Compound, Case, Theory, Remark, Result
amorphous InGaZnO4, "O atom (bonded to 1 In, 1 Ga and 2 Zn; 3.55 Å from the defect) at interstitial H (charge +1; as a hydroxyl; nearest metals Zn at 2.5 Å, Ga at 2.5 Å, In at 2.6 Å, Zn at 2.6 Å and In at 2.9 Å)", r²SCAN, such values missed their lab check; a learned potential made the glass; includes a lasting rearrangement of the glass, quadrupole coupling C_Q of ¹⁷O -1.21 MHz; field-gradient asymmetry η 0.26
"antipolar orthorhombic (Pbca) HfO2 with Sc on 6.25% of the cation sites, compensating vacancies on 1.56% of the O sites and uncompensated vacancies on 3.12% of the O sites", "stress-free, one quasi-random Hf30Sc2O61 cell", r2SCAN+rVV10, -, effective coordination number of Sc 5.9; mean bond length of Sc 2.126 Å; effective coordination number of Hf 6.5; mean bond length of Hf 2.127 Å; effective coordination number of O 3.4; mean bond length of O 2.127 Å
reaction [Mo(H2O)6]³⁺ + NH3 ⇌ [Mo(NH3)(H2O)5]³⁺ + H2O in aqueous solution, -, LC-ωPBE-D3(BJ)/SMD//B3LYP-D4 with no outer waters, the same calculation in ωB97M-V/SMD missed its lab check; the method's mean absolute error on like measurements is 8.8 log units, log10 of the binding constant at 25 °C 9.0
"one Cr atom on free-standing monolayer 1H-MoTe2 with two Te vacancies, one in each face and as close as they can be", -, r2SCAN+rVV10, not checked against measurements; assumes that the spin changes freely; leaving the opening costs more, barrier to pass through the sheet from where it lands 0.85 eV
C2H5SH* on clean Cu2O(111), molecularly adsorbed at 0.81 per nm², r2SCAN+rVV10, "distant slab atoms move, so it may depend on the cell's size; the surface is metastable, as it has a lower form", net Bader charge on the adsorbate 0.16 e; vacuum level shift on adsorption -0.96 eV
"BuPO3H2 adsorbed on dried amorphous SiO2, with strained, exposed Si and 1.4 free OH per nm²", molecularly adsorbed at 0.69 per nm², r2SCAN+rVV10, "one small patch, and a learned potential made the glass; the surface is metastable, as it has a lower form; at best metastable, as a reacted form is lower in r2SCAN+rVV10", "shortest bond from adsorbate O to surface Si 1.74 Å; shortest hydrogen bond (O-H···O, from the adsorbate's H to the acceptor) 1.52 Å; largest change in O-H bond length on adsorption 0.078 Å; largest change in P-O bond length on adsorption 0.067 Å; largest change in P-C bond length on adsorption -0.022 Å"
diamond cubic Si, "substitutional Tl, charge 0, spin 1/2, about C3v symmetry, nucleus: Si with 4 Si at 2.35 to 2.36 Å, 7.89 Å from the atom with the most spin, mean of 3 alike", HSE, probably depends on the cell's size, net spin on the atom (in its Voronoi cell) 0.011 electrons; net p spin on the atom (in its PAW sphere) 0.005 electrons; net d spin on the atom (in its PAW sphere) 0.001 electrons
the reaction PF2* → PF* + F* on Al/Co-terminated CoAl(110), -, optB88-vdW//rev-vdW-DF2, the same calculation in rev-vdW-DF2 missed its lab check, activation barrier from the adsorbed reactant 0.18 eV
amorphous Al2O3 with 7.2 OH per nm², "reaction O-H* + MoOCl4 → O-MoOCl3* + HCl at a full inhibitor layer of (dimethylamino)trimethylsilane (bound by SiMe3(NMe2) + H* → SiC3H9* + C2H7N; 2.7 per nm²), less one molecule per cell,, 1.11 nm² cell, gas at 10 Pa", transition-state theory on HSE06-D3(BJ)//r2SCAN+rVV10, not checked against measurements; one patch of a glass that a learned potential made; the slab has a lower form; with estimated vibrations, "log10 of the net rate per site in s⁻¹, ignoring competing reactions (250 °C) 4.2; log10 of the net rate per site in s⁻¹, ignoring competing reactions (400 °C) 4.1; log10 of the net rate per site in s⁻¹, ignoring competing reactions (550 °C) 4.0"
zinc-blende ZnS, As substitutional on S, r2SCAN with HSE06 band edges, this method missed its lab check, highest stable charge 1 e; lowest stable charge -1 e
Ge–Ge scission by F⁻ in aqueous media (germanium modeled as the Ge(GeH3)2(OH)–GeH3 cluster), "direct reaction in 1 M etchant without forming an adduct, 3 extra explicit solvent waters", PBE0-D3(BJ)/SMD//B3LYP-D4, this method missed its lab check; ωB97M-V's barriers for Ge and SiGe are far above those from measured etch rates, "Gibbs energy barrier at 25 °C (largest rise from the reactants or any minimum reached first) 129.1 kJ/mol; log10 of the Eyring rate per bond in s⁻¹ (25 °C, 1 mol/L of etchant) -9.8"
the reaction CH3CH* → CH3* + CH* on Al-terminated θ-CuAl2(001), -, rev-vdW-DF2, this method missed its lab check, activation barrier from the adsorbed reactant 1.62 eV